Simulation summary

monoclinic hafnium(IV) oxide (P21/c, no. 14), Ta atom occupying a Hf lattice site complexed with a Si atom occupying a Hf lattice site (Ta_{Hf}–Si_{Hf}), charge-state-specific ground-state geometry by DD-r2SCAN (remark: its two charges lie on unlike sites or axes; not checked against measurements) => transition level ε(+1/0) measured from the VBM 5.16 eV, pressure derivative of the (+1/0) level position above the valence-band maximum 33 meV/GPa, pressure coefficient of the (+1/0) transition level relative to the conduction band, as depth below the CBM -25 meV/GPa
initially clean Mo(100) surface with S at a coverage of 2.5 × 10¹⁴ cm⁻², recoil ejection of Mo from the surface, kick along the outward normal to Mo, 9 Mo-Mo and 1 Mo-S bonds to the surface, 0.98 Å below the highest atom, 0.79 nm² cell at 0 K by RPBE on r2SCAN geometries (remark: the same calculation in r2SCAN missed its lab check on differences between elements' cohesive energies) => rigid dissociation energy for loss of neutral Mo (no atoms relaxed) 6.44 eV
HF-induced Ge-Ge bond breaking in GeH2(GeH3)-GeH3 (a germanium cluster model) in water, direct mechanism with no adduct intermediate, 6 additional explicit waters, etchant concentration 1 mol/L by ωB97M-V/SMD//B3LYP-D4 (remark: this method missed its lab check; ωB97M-V's barriers for Ge and SiGe are far above those from measured etch rates) => activation free energy at 25 °C (largest rise from the reactants or any earlier minimum) 154.5 kJ mol⁻¹, lg(k/s⁻¹) per bond from Eyring theory at 25 °C and c(etchant) = 1 mol/L -14.3, log10 of the bimolecular Eyring rate constant per bond (L mol⁻¹ s⁻¹, 25 °C, dilute limit) -14.3
amorphous gallium-zinc oxide (1:2 Ga:Zn), O atom (neighbours Zn at 1.94 Å (which has 5 O), Ga at 1.96 Å (3 O), Zn at 2.02 Å (4 O), Zn at 2.13 Å (4 O); 2.02 Å from the defect) at an O vacancy holding one H (charge -1; as H on metal; the missing O was bonded to 1 Ga and 2 Zn; nearest metals Zn at 1.3 Å, Zn at 2.0 Å, Ga at 2.7 Å, Ga at 3.2 Å and Ga at 3.4 Å) by r2SCAN (remark: such values missed their lab check; a learned potential made the glass; metals trap two of the electrons, and in HSE06 such forms are almost never as stable as charge +1) => oxygen-17 quadrupolar coupling C_Q 1.55 MHz, electric field gradient asymmetry parameter 0.25
reaction Ir(EtCp)(chd)* → Ir(cyclo[CH2CHCHCHCHCH])(EtCp)* + H* on Ir(111) precovered with 5.6 CO per nm², 1.61 nm² cell, chd: 1,3-cyclohexadiene by rev-vdW-DF2 (remark: this method missed its lab check on clean surfaces' barriers; any barrier to entering the layer is left out) => transition-state level on the energy profile, with the gas-phase reactant as zero -0.63 eV
perovskite KTaO3 with 4 Na for K in 8 formula units, one quasi-random cell, stress-free by r2SCAN+rVV10 (remark: not checked against measurements) => ΔE_f w.r.t. 0.5 KTaO3 + 0.5 NaTaO3 (both perovskite) 78.0 meV per formula unit
ordered Hf0.5Zr0.5O2 (Pc, no. 7), N interstitial defect (N_{i}), total spin moment of 1 μB in the +4 charge state and 0 μB in the +3 charge state, with a metastable structure in the +3 charge state by r2SCAN (remark: one charge is never the lowest (negative U); one charge would lose its carrier to a band; from an extrapolated curve; such values missed their lab check) => structural relaxation energy of the q = +4 state from the atomic positions of the q = +3 state 1.31 eV, Huang-Rhys parameter for charge state +4, from the relaxed geometry of charge state +3 35
the reaction Al(CH3)2Cl* → Al(CH3)Cl* + CH3* on Al/Cu-terminated η2-CuAl(001) (axes b < c < a) by RPBE//rev-vdW-DF2 (remark: this method puts whole depositions too far uphill) => reaction energy E_rxn, non-interacting separate adsorbates -0.18 eV
α-cristobalite SiO2(101) slab with single (Q3) silanols at a coverage of 4.9 nm⁻², surface O atom (bonded to Si, and to Hf of the adsorbate; 0.3 Å below the adsorbate-free surface's top heavy atom) beside the adsorbed product of the step O-Hf(OEt)3* → O-HfH(OEt)2* + MeCH=O (earlier: Hf(OEt)4 monomer binds at O-H and loses OEt as EtOH), adsorption density 0.61 nm⁻² by r2SCAN on r2SCAN+rVV10 geometries (remark: the product may have lower forms) => Bader charge on O in the ground state -1.47 e, atoms-in-molecules (AIM) charge on O with the core vacancy present and its charge counted -0.83 e
Si vacancy near the interface of coherently strained Si0.5Ge0.5 on a Si(001) substrate, 2.0 Å into Si from interface 1, 4-fold Si-coordinated site by HSE06 (remark: one site in one model; this method missed its lab check) => 29Si isotropic hyperfine interaction at the main spin-bearing atom, charge state +1 -249.5 MHz
homogeneous gas reaction in which RhH(PF3)3 oxidatively adds H2O to afford RhH2(OH)(PF3)3 by transition-state theory with Eckart tunneling on PBE0-D3(BJ)//ωB97X-D3(BJ) (remark: the same calculation in ωB97M-V missed its lab check on rates; may be far slower at low pressure) => log₁₀ of the rate coefficient in cm³ molecule⁻¹ s⁻¹ at 100 °C in the high-pressure limit -32.1, log₁₀ of the rate coefficient in cm³ molecule⁻¹ s⁻¹ at 200 °C in the high-pressure limit -28.2, log₁₀ of the rate coefficient in cm³ molecule⁻¹ s⁻¹ at 300 °C in the high-pressure limit -25.7, log₁₀ of the rate coefficient in cm³ molecule⁻¹ s⁻¹ at 400 °C in the high-pressure limit -23.8
first transition state in the aqueous cleavage of the Si-Si bond of SiH2-SiH2 in the ring SiH2(SiH2)4 (a cluster model of amorphous silicon) by OH⁻, 3 further explicit waters, etchant at 1 mol/L, associative path; at this point: Si-O forms by ωB97M-V/SMD//B3LYP-D4 => Wiberg bond order between the central Si and the leaving Si 0.97, intrinsic atomic orbital (IAO) charge on the Si center 0.34 e, intrinsic atomic orbital (IAO) charge of the departing silicon 0.20 e, Wiberg bond index of the forming Si–O bond 0.22